Computed values

Compound	System	Theory	Remark	Hf 4f7/2 binding energy shift relative to the substrate peak [eV]	Initial-state component of the Hf 4f7/2 binding energy shift with respect to the substrate line [eV]	Hf 4f7/2 final-state shift vs. the substrate line [eV]
aminated m-HfO2(001) surface with bridging NH2 and bridging OH coverages of 3.8 and 3.8 nm⁻², respectively	surface Hf atom (bonded to 5 O and N, and to F of the adsorbate; 1.2 Å below the adsorbate-free surface's top heavy atom; one of 2 alike) beside reacted MoF6 (split into F5Mo (on O) and F (on Hf)), at a coverage of 0.95/nm²	r²SCAN ΔSCF on r²SCAN+rVV10 geometries	its lab check passed, but had no case like this; the surface is metastable, as it has a lower form; other products may be lower; less sure for a transition metal in a compound	-0.14	-0.28	0.14